First-principles data

We ran r2SCAN on α-Ga2O3(0001) covered by RhBi and found that its interface energy is 1.37 J/m².

We ran r2SCAN with HSE06 band edges on 3C-SiC(110) covered by ScIr (remark: this method failed its lab check) and found that its electron barrier is -0.20 eV and its hole barrier is 2.43 eV.

We ran r2SCAN+rVV10 on a cubic Mo3Al2C(100)/cubic LaBi(100) junction and found that its work of separation is 2.15 J/m², its shortest distance across is 2.55 Å and its contact potential is 0.61 eV.

We ran HSE06 + spin-orbit coupling on the interface of Al0.4375In0.5625As with Al0.3125Ga0.6875As0.375Sb0.625, coherently strained to (001)-oriented InP and found that its electron barrier from the first layer into the second is 0.443 eV, its hole barrier from the first layer into the second is -0.623 eV, its calculated first layer's gap is 1.293 eV and its calculated second layer's gap is 1.113 eV.

We ran HSE06 on platinum substitution for zirconium at the ZrB2(0001)/GaN(0001) interface (sheet concentration of 2.85×10¹⁴ atoms/cm²) (remark: a lone dopant may differ; an idealized interface; the same calculation in r2SCAN failed its lab check on Si and Ge) and found that its energy relative to the main interface site (in place of Zr, in the first atomic layer of ZrB2) is 0.00 eV and its energy relative to the main interface site (in place of Zr, in the interior of ZrB2) is 2.86 eV.

When C2/m Al2O3(100) on monolayer WSe2 is calculated with r2SCAN+rVV10 (remark: this method missed its lab check), the electronic permittivity of the film along the normal is 3.02.

When the Ti impurity in Co at T = 650 K is calculated with r2SCAN, the free energy of segregation to grain boundaries is -0.477 eV, the segregation energy at the deepest site is -0.900 eV and the volume added per dissolved atom is 4.325 Å³.

When a cubic TbAs(100)/orthorhombic BaBr2(001) junction is calculated with r2SCAN+rVV10, the shortest distance across is 2.95 Å and the interface dipole is 0.52 eV.